Crystal	Space group	Functional	Remark	Result
Mg3Zr2O7	#63	r²SCAN with the gap of HSE06, with independent particles	-	largest principal value of the long-wavelength refractive index n∞ 1.93; oscillator energy in the single-oscillator model of refractive index dispersion 9.4 eV
orthorhombic dysprosium orthoaluminate	-	Meep, on r²SCAN with the gap of HSE06	-	wire-grid polarizer extinction ratio at 193 nm 0.2 dB; pass-axis transmittance of the wire grid at 193 nm 96 %
(101)-oriented YSb3Se6 surface	#11	r²SCAN+rVV10	perhaps lowered by a distortion	surface energy σ 0.27 J m-2
NdCu3Ga4O12	#204	r²SCAN+U with independent particles and r²SCAN+U's gap, where absorption reaches 1 per μm	by direct transitions alone, 0.04 eV above the indirect gap	optical absorption edge taken at α = 1 μm⁻¹ 1.74 eV
Nb2O2(Se2O5)(SeO3)2	Pc	DD-r²SCANH with spin-orbit coupling	-	excess of the smallest direct bandgap over the fundamental bandgap at the DD-r2SCANH level 0.02 eV
Ta3Si4	I4/mmm	DFT (r2SCAN)	-	volume per atom 15.1 Å³ per atom
Ba4O3	#221	optB86b-vdW	-	formation energy per atom -2.30 eV/atom
MgHfN2	#141	HSE06, with r²SCAN's spin-orbit correction	-	calculated photodiode Eg 1.72 eV